[PBEsol] hydroxylated α-cristobalite SiO2(101) (single silanols, 4.9 OH/nm²), band of the bend of MoH bonded to three Cl and O (one mode per cell) at the reacting site after the step O-MoCl4* + SiH4 → O-MoHCl3* + SiH3Cl (earlier: MoCl5 binds at O-H and loses Cl as HCl), cell covering 1.6 square nanometres (remark: not checked against measurements; the product may have lower forms): infrared band strength per cell for out-of-plane polarisation = 0.0 km/mol